DFT results

alpha-Al2O3 in R-3c, Ge on Al's site next to Zn on Al's site, charge -1, spin 1/2, about C3 symmetry, nucleus: Al with 6 O at 1.85 to 2.00 Å, 3.56 Å from the atom with the most spin, mean of 3 alike / HSE06 (remark: this charge is never the stable one) / quadrupole coupling constant CQ(²⁷Al): -3.95 MHz / nuclear quadrupole coupling asymmetry η: 0.61 / Voronoi spin population of the atom: 0.002 electrons / atomic p spin population ρp (PAW sphere): 0.001 electrons / d-orbital spin population in the atom's PAW sphere: 0.001 electrons
wurtzite aluminum nitride in P63mc, hafnium-on-aluminum substitution paired with a titanium-on-aluminum substitution, charge -1, spin 3/2, about C1 symmetry, nucleus: Al with 4 N at 1.85 to 1.92 Å, 2.93 Å from the atom with the most spin / HSE06 (remark: the ground state is unsure) / quadrupole coupling constant CQ(²⁷Al): -4.38 MHz / nuclear quadrupole coupling asymmetry η: 0.63 / Voronoi spin population of the atom: 0.114 electrons / s-projected spin magnetization within the atom's PAW sphere: 0.001 electrons / atomic p spin population ρp (PAW sphere): 0.011 electrons / d-orbital spin population in the atom's PAW sphere: 0.015 electrons